Computed values

Al2BaO4 in P212121, #19 by r2SCAN → strongest IR peak position 839 cm-1, infrared intensity IIR of the strongest IR-active phonon 550 km/mol, combined IR intensity of all vibrational modes 4268 km/mol, maximum polar-mode LO frequency ωLO 955 cm-1
Ca2Fe2O5 in Pnma by r2SCAN+U and HSE06 → strongest IR peak position 312 cm-1, infrared intensity IIR of the strongest IR-active phonon 1095 km/mol, combined IR intensity of all vibrational modes 7855 km/mol, maximum polar-mode LO frequency ωLO 747 cm-1
Ga2InCoO6 in C2/c, #15 by r2SCAN+U and HSE06 → strongest IR peak position 593 cm-1, infrared intensity IIR of the strongest IR-active phonon 1267 km/mol, combined IR intensity of all vibrational modes 7429 km/mol, maximum polar-mode LO frequency ωLO 768 cm-1
MnSc2CrO6 in P21/c by r2SCAN+U and HSE06 → strongest IR peak position 508 cm-1, infrared intensity IIR of the strongest IR-active phonon 1074 km/mol, combined IR intensity of all vibrational modes 9762 km/mol, maximum polar-mode LO frequency ωLO 782 cm-1
AgSbS3 in R-3 by r2SCAN+rVV10 and r2SCAN → strongest IR peak position 251 cm-1, infrared intensity IIR of the strongest IR-active phonon 733 km/mol, combined IR intensity of all vibrational modes 1405 km/mol, maximum polar-mode LO frequency ωLO 336 cm-1
rhombohedral NbLiO3 in R3c, #161 by r2SCAN → strongest IR peak position 579 cm-1, infrared intensity IIR of the strongest IR-active phonon 2242 km/mol, combined IR intensity of all vibrational modes 7701 km/mol, maximum polar-mode LO frequency ωLO 864 cm-1
Au2BaGeSeS3 in P1, #1 by r2SCAN+rVV10 and r2SCAN → strongest IR peak position 365 cm-1, infrared intensity IIR of the strongest IR-active phonon 305 km/mol, combined IR intensity of all vibrational modes 1399 km/mol, maximum polar-mode LO frequency ωLO 382 cm-1
CaMn2SnO6 in R3 by r2SCAN+U and HSE06 → strongest IR peak position 464 cm-1, infrared intensity IIR of the strongest IR-active phonon 2691 km/mol, combined IR intensity of all vibrational modes 7660 km/mol, maximum polar-mode LO frequency ωLO 629 cm-1
GaBe2CuS4 in I-42m, #121 by r2SCAN → strongest IR peak position 485 cm-1, infrared intensity IIR of the strongest IR-active phonon 1947 km/mol, combined IR intensity of all vibrational modes 3540 km/mol, maximum polar-mode LO frequency ωLO 609 cm-1
CrY2O6 in I-42m, #121 by r2SCAN → strongest IR peak position 892 cm-1, infrared intensity IIR of the strongest IR-active phonon 2701 km/mol, combined IR intensity of all vibrational modes 8086 km/mol, maximum polar-mode LO frequency ωLO 1049 cm-1
RbScSe2O6 in P63mc, #186 by r2SCAN → strongest IR peak position 682 cm-1, infrared intensity IIR of the strongest IR-active phonon 2520 km/mol, combined IR intensity of all vibrational modes 7768 km/mol, maximum polar-mode LO frequency ωLO 918 cm-1
Ag2BaGeSeS3 in Cm, #8 by r2SCAN+rVV10 and r2SCAN → strongest IR peak position 391 cm-1, infrared intensity IIR of the strongest IR-active phonon 353 km/mol, combined IR intensity of all vibrational modes 1869 km/mol, maximum polar-mode LO frequency ωLO 410 cm-1
Zn2CaAs2 in P-3m1, #164 by r2SCAN → strongest IR peak position 196 cm-1, infrared intensity IIR of the strongest IR-active phonon 997 km/mol, combined IR intensity of all vibrational modes 1659 km/mol, maximum polar-mode LO frequency ωLO 249 cm-1
Nb3O5 in Cc, #9 by PBEsol+U → strongest IR peak position 508 cm-1, infrared intensity IIR of the strongest IR-active phonon 1455 km/mol, combined IR intensity of all vibrational modes 8467 km/mol, maximum polar-mode LO frequency ωLO 793 cm-1
ZrGeO4 in I41/a by r2SCAN → strongest IR peak position 686 cm-1, infrared intensity IIR of the strongest IR-active phonon 1595 km/mol, combined IR intensity of all vibrational modes 5671 km/mol, maximum polar-mode LO frequency ωLO 832 cm-1
ZnTeF6 in R-3, #148 by r2SCAN → strongest IR peak position 297 cm-1, infrared intensity IIR of the strongest IR-active phonon 1781 km/mol, combined IR intensity of all vibrational modes 3589 km/mol, maximum polar-mode LO frequency ωLO 533 cm-1
V2CaO6 in C2/m, #12 by r2SCAN → strongest IR peak position 789 cm-1, infrared intensity IIR of the strongest IR-active phonon 2953 km/mol, combined IR intensity of all vibrational modes 11869 km/mol, maximum polar-mode LO frequency ωLO 984 cm-1
PrEr3S6 in P21/m by r2SCAN → strongest IR peak position 188 cm-1, infrared intensity IIR of the strongest IR-active phonon 1345 km/mol, combined IR intensity of all vibrational modes 4869 km/mol, maximum polar-mode LO frequency ωLO 352 cm-1
double perovskite MoErSr2O6 by r2SCAN+U and HSE06 → strongest IR peak position 539 cm-1, infrared intensity IIR of the strongest IR-active phonon 1599 km/mol, combined IR intensity of all vibrational modes 11987 km/mol, maximum polar-mode LO frequency ωLO 736 cm-1
gittinsite (ZrCaSi2O7) by r2SCAN → strongest IR peak position 920 cm-1, infrared intensity IIR of the strongest IR-active phonon 2197 km/mol, combined IR intensity of all vibrational modes 10694 km/mol, maximum polar-mode LO frequency ωLO 1103 cm-1
SnThI6 in P-31c, #163 by r2SCAN+rVV10 and r2SCAN → strongest IR peak position 78 cm-1, infrared intensity IIR of the strongest IR-active phonon 732 km/mol, combined IR intensity of all vibrational modes 1658 km/mol, maximum polar-mode LO frequency ωLO 161 cm-1
Ba2ZrS4 in I4/mmm by r2SCAN+rVV10 and r2SCAN → strongest IR peak position 367 cm-1, infrared intensity IIR of the strongest IR-active phonon 2193 km/mol, combined IR intensity of all vibrational modes 6225 km/mol, maximum polar-mode LO frequency ωLO 439 cm-1
CaFe2O4-type Ho2BaO4 by r2SCAN → strongest IR peak position 251 cm-1, infrared intensity IIR of the strongest IR-active phonon 1931 km/mol, combined IR intensity of all vibrational modes 5558 km/mol, maximum polar-mode LO frequency ωLO 582 cm-1
Cd2Os(CN)6 in P-31m by r2SCAN → strongest IR peak position 2037 cm-1, infrared intensity IIR of the strongest IR-active phonon 6466 km/mol, combined IR intensity of all vibrational modes 13044 km/mol, maximum polar-mode LO frequency ωLO 2111 cm-1
Ag3Sn2Ge3P6 in I-43m by r2SCAN → strongest IR peak position 349 cm-1, infrared intensity IIR of the strongest IR-active phonon 1373 km/mol, combined IR intensity of all vibrational modes 2672 km/mol, maximum polar-mode LO frequency ωLO 375 cm-1
MnZnY2O6 in P21/c, #14 by r2SCAN+U and HSE06 → strongest IR peak position 436 cm-1, infrared intensity IIR of the strongest IR-active phonon 1132 km/mol, combined IR intensity of all vibrational modes 9095 km/mol, maximum polar-mode LO frequency ωLO 693 cm-1
ZnBaOS in Cmcm, #63 by r2SCAN → strongest IR peak position 197 cm-1, infrared intensity IIR of the strongest IR-active phonon 419 km/mol, combined IR intensity of all vibrational modes 1983 km/mol, maximum polar-mode LO frequency ωLO 634 cm-1
ZrMgO3 in R-3, #148 by r2SCAN → strongest IR peak position 310 cm-1, infrared intensity IIR of the strongest IR-active phonon 1545 km/mol, combined IR intensity of all vibrational modes 4695 km/mol, maximum polar-mode LO frequency ωLO 738 cm-1
CdMgO2 in R-3m, #166 by r2SCAN → strongest IR peak position 318 cm-1, infrared intensity IIR of the strongest IR-active phonon 1557 km/mol, combined IR intensity of all vibrational modes 2546 km/mol, maximum polar-mode LO frequency ωLO 599 cm-1
Na8SnSi6O18 in R-3m by r2SCAN → strongest IR peak position 935 cm-1, infrared intensity IIR of the strongest IR-active phonon 5955 km/mol, combined IR intensity of all vibrational modes 19589 km/mol, maximum polar-mode LO frequency ωLO 1182 cm-1
FeBF5 in C2/c, #15 by r2SCAN+U and HSE06 → strongest IR peak position 1043 cm-1, infrared intensity IIR of the strongest IR-active phonon 745 km/mol, combined IR intensity of all vibrational modes 2753 km/mol, maximum polar-mode LO frequency ωLO 1152 cm-1
PbFCl-type NdSeF by r2SCAN → strongest IR peak position 199 cm-1, infrared intensity IIR of the strongest IR-active phonon 332 km/mol, combined IR intensity of all vibrational modes 1068 km/mol, maximum polar-mode LO frequency ωLO 393 cm-1